Calculated properties

Rh5CuGa6 (Immm) by r2SCAN → calculated band-gap energy 0.0 eV
NbNiTe2 (P21/c) by HSE06 → calculated band-gap energy 0.0 eV
Sr2GaCmO5 (Fmmm) by HSE06 → calculated band-gap energy 4.6 eV
C19H15BINO2 (P-1) by r2SCAN+rVV10 → calculated band-gap energy 2.1 eV
SrAgAl2 (Cmcm) by r2SCAN → calculated band-gap energy 0.0 eV
SrPdGeSi2 (I4mm) by HSE06 → calculated band-gap energy 0.0 eV
PtCrTe4 (P2/m) by HSE06 → calculated band-gap energy 0.0 eV
PtTeSe4 (C2/m) by HSE06 → calculated band-gap energy 0.4 eV
ZnSb2 (P21/c) by HSE06 → calculated band-gap energy 0.9 eV
K4Fe2O5 (P21/c) by HSE06 → calculated band-gap energy 4.3 eV
La6CoIr2Au (R3) by r2SCAN → calculated band-gap energy 0.0 eV
HfNb3Co8 (R3m) by r2SCAN → calculated band-gap energy 0.0 eV
Ti2RuGa3 (P63/mmc) by r2SCAN → calculated band-gap energy 0.0 eV
ordered CdTe0.5Se0.5 (R3m) by HSE06 → calculated band-gap energy 1.1 eV
Y3RhAu (P-1) by r2SCAN → calculated band-gap energy 0.0 eV
Ba2Pd6CuSi (C2/m) by r2SCAN → calculated band-gap energy 0.0 eV